Computed values

Q: What does r2SCAN give for cubic CrMn₂Si (110) (space group No. 225) (t_film = 9.8 Å) (remark: doubtful)?
A: The theoretical E_gap is 0.0 eV.

Task: estimate the HSE06 result for a film, in (110) orientation, of Ca₃SnSe₄ (≈12-Å-thick layer, film plane {100} in the underlying cubic frame).
Answer: theoretical E_gap 1.8 eV

Q: What does MS-B86bl give for the (110) surface of MgNiSi (space group Pnma) (10.1 Å film)?
A: The theoretical E_gap is 0.0 eV.

Task: estimate the HISS result for cubic ordered SnTe₀.₂₅Se₀.₇₅ (space group No. 221).
Answer: theoretical E_gap 0.0 eV

Task: estimate the BEEF-vdW result for an isolated sheet of monoclinic InSbTe₂ (space group No. 11) (1 monolayer).
Answer: theoretical E_gap 0.0 eV

Q: What does HISS give for the (010) surface of La5PAs4 (space group Immm) (9.1 Å film)?
A: The theoretical E_gap is 0.4 eV.

Task: estimate the HSE06 result for hexagonal Ca₃MnGa₃Ge₂ (101̄0) (space group No. 189) (t_film = 12.0 Å).
Answer: theoretical E_gap 0.0 eV

Q: What does r2SCAN give for the (110) surface of Sr4Mg3Ag (space group P4/mmm) (14.3 Å film)?
A: The theoretical E_gap is 0.0 eV.